According to r²SCAN, Ca3Ge2P4 in P21/c, #14 has a magnetic moment per atom of 0.00 μB per atom.
According to HSEsol, CsTlY2S4 in P2/m has a magnetic moment per atom of 0.00 μB per atom.
According to r2SCAN+rVV10, TlHgF3 in Pnma, #62 has a magnetic moment per atom of 0.00 μB per atom.
According to GGA-PBE, Y2MgMnO6 in P21/c, #14 has a magnetic moment per atom of 0.00 μB per atom.
According to GGA-PBE, rock salt LaS has a magnetic moment per atom of 0.00 μB per atom.
At the r²SCAN level, Cr3ZnSb3Te in P3m1, #156 shows a magnetic moment per atom of 0.00 μB per atom.
According to r²SCAN, RbTa(BO3)2 in R-3m, #166 has a magnetic moment per atom of 0.00 μB per atom.
According to r²SCAN, Pd3Zn4 in C2/m, #12 has a magnetic moment per atom of 0.00 μB per atom.
According to r²SCAN, W2CoBe2 in Immm, #71 has a magnetic moment per atom of 0.00 μB per atom.
At the r²SCAN level, NbCo in Pm-3m shows a magnetic moment per atom of 0.93 μB per atom.
According to r2SCAN+rVV10, cubic CsCdCl3 has a magnetic moment per atom of 0.00 μB per atom.
According to GGA-PBE, NbMnP in Pnma has a magnetic moment per atom of 0.00 μB per atom.
According to r²SCAN, HfNi4Ga3 in P4/mmm, #123 has a magnetic moment per atom of 0.00 μB per atom.
At the GGA-PBE level, ZnS2O7 in P21, #4 shows a magnetic moment per atom of 0.00 μB per atom.
At the GGA-PBE level, Lu2Pd4ZnSn in P4/mmm, #123 shows a magnetic moment per atom of 0.00 μB per atom.
According to r²SCAN, Li3AlS3 in C2 has a magnetic moment per atom of 0.00 μB per atom.
According to r2SCAN+rVV10, LaMg3Sb3 in P63/mmc has a magnetic moment per atom of 0.00 μB per atom.
According to r2SCAN+U, gamma-Na2UF6 has a magnetic moment per atom of 0.00 μB per atom.
At the r²SCAN level, NaGaOS in Pmc21, #26 shows a magnetic moment per atom of 0.00 μB per atom.
At the r2SCAN+rVV10 level, Ca3CTe in Pm-3m, #221 shows a magnetic moment per atom of 0.00 μB per atom.
At the GGA-PBE level, TlAuSe in Cmcm, #63 shows a magnetic moment per atom of 0.00 μB per atom.
At the r²SCAN level, Gd3Al2 in P42/mnm, #136 shows a magnetic moment per atom of 4.95 μB per atom. As measured, Gd3Al2 (phase not stated) has a saturation moment per atom of 4.29 μB (polycrystal).
At the r²SCAN level, LiReO4 in P63mc, #186 shows a magnetic moment per atom of 0.00 μB per atom.
At the GGA-PBE level, Li5AlS4 in P21/m, #11 shows a magnetic moment per atom of 0.00 μB per atom.
According to GGA-PBE, Mn2N in P4/nmm has a magnetic moment per atom of 0.20 μB per atom.
At the GGA-PBE level, SiH4 in I-43m, #217 shows a magnetic moment per atom of 0.00 μB per atom.
According to r²SCAN, KPO3 in R3m has a magnetic moment per atom of 0.00 μB per atom.
According to r2SCAN+rVV10, Ir3Te2I5 in P-1, #2 has a magnetic moment per atom of 0.00 μB per atom.
According to r2SCAN+rVV10, CaNi(CN)2 in Cm, #8 has a magnetic moment per atom of 0.00 μB per atom.
According to GGA-PBE, NaLuTe2 in Fd-3m has a magnetic moment per atom of 0.00 μB per atom.
At the r²SCAN level, Fe3Ge4As3 in Im-3m, #229 shows a magnetic moment per atom of 0.00 μB per atom.
According to GGA-PBE, BaTe3 in P63/mmc has a magnetic moment per atom of 0.00 μB per atom.